Computed values

Compound  Space group  System  Method  Remark  ε(0)
CsSbCl6  R-3  -2.4% (0001) biaxial strain  r2SCAN+D3(BJ)-ATM  -  5.3
Be2PN3  Cmc21  +0.75% uniaxial strain along [001]  r2SCAN+D3(BJ)-ATM  -  8.6
LaLu3S4F4  Imm2  -  PBEsol  -  24.9
In4S2Te3Se  P1  -  PBEsol  doubtful  14.1
Sr2CdPbS4  P2/m  -  r²SCAN  -  27.8
LiGaC  F-43m  -  PBEsol  -  14.8
CsKBrI  R3m  +2% uniaxial strain along [0001], other dimensions held  r²SCAN  -  5.4
NaAgF2  P2_1/m  +2% uniaxial deformation along [100], cell otherwise fixed  r²SCAN  -  9.1
Ba2SH2  P-3m1  at 8 GPa  BLYP  -  9.3
Mg2Si2P3Sb  C2  -  r²SCAN  doubtful  11.1
Na5CuO4  C2/m  -  r²SCAN  doubtful  7.8
trigonal Li2ZrF6  -  -  r2SCAN+D3(BJ)-ATM  -  8.9
CsKS  F-43m  -  PBEsol  -  7.2
KTe  Pbam  (001)-plane biaxial strain: -2.4%, cell clamped out of plane  r²SCAN  doubtful  12.9
CdZn7Se2Te6  Pmm2  -1.6% (010) biaxial strain  PBEsol  doubtful  11.4
NaK2I3  P-3m1  -  r²SCAN  -  5.7
CuBS2  I-42d  +3% (110) biaxial strain  r²SCAN  -  9.5
SrHfF6  Fm-3m  at the lattice parameters of CaHfF6  r²SCAN  -  6.7
Cd2ZrO4  Pbam  on the lattice of Ca2ZrO4  PBEsol  -  27.8
TlHfS2Cl  P2_1/m  uniaxial strain ∥ [010]: +1.5%  r²SCAN  -  23.1
CaMg2H6  P4/mmm  +1.6% (110) biaxial strain  r2SCAN+D3(BJ)-ATM  -  12.5
KIrSe2  R3m  -  PBEsol  doubtful  12.4
Rb3Br2Cl  Cmcm  -  r²SCAN  -  5.0
MgGa2SiP4  I-42m  at the lattice parameters of MgGa2SiAs4  PBEsol  doubtful  14.2